DFT results

Zr2TiPd2In3 intermetallic (space group Amm2) was studied in r2SCAN, where its ρ equals 8.298 g/cm³, its average nearest-neighbor distance ⟨dNN⟩ equals 2.810 Å, its lattice constant a equals 3.213 Å, its b-axis lattice constant equals 13.10 Å, its length of lattice vector c equals 7.488 Å and its ⟨d⟩ from the Pd site to its 11 NNs equals 2.908 Å.
Within r2SCAN, Hf2IrCu intermetallic (space group Fm-3m) is found to have a ρ of 14.86 g/cm³, an average nearest-neighbor distance ⟨dNN⟩ of 2.812 Å, a lattice constant a of 6.494 Å and a ⟨d⟩ from the Ir site to its 8 NNs of 2.812 Å.